compound; case; theory; remark; ¹⁷O quadrupole coupling constant (C_Q) [MHz]; quadrupolar asymmetry parameter ηQ
amorphous oxide of In and Ga in the atomic ratio 3:1; "O atom (neighbours Ga at 1.83 Å (which has 5 O), Ga at 1.99 Å (6 O), In at 2.14 Å (5 O), In at 2.36 Å (5 O); 2.85 Å from the defect) at an O vacancy (charge 0; the missing O was bonded to 4 In; nearest metals In at 1.7 Å, In at 2.3 Å, In at 2.6 Å, In at 2.7 Å and Ga at 2.9 Å)"; LAK on r2SCAN geometries; "such values missed their lab check; a learned potential made the glass; it may ionize in a larger cell"; 2.85; 0.29